Computed values

## monoclinic HfO2 (P21/c), Ag on Hf's site, charge 0, spin 1/2, about C1 symmetry, nucleus: Hf with 7 O at 2.04 to 2.25 Å, 3.48 Å from the atom with the most spin
DD-PBE0 on HSE06 geometries results
remark: the isotropic part lacks core polarization
¹⁷⁷Hf Fermi contact hyperfine interaction: -5.54 MHz
dipolar ¹⁷⁷Hf hyperfine coupling constant T (A∥ = a_iso + 2T): 0.36 MHz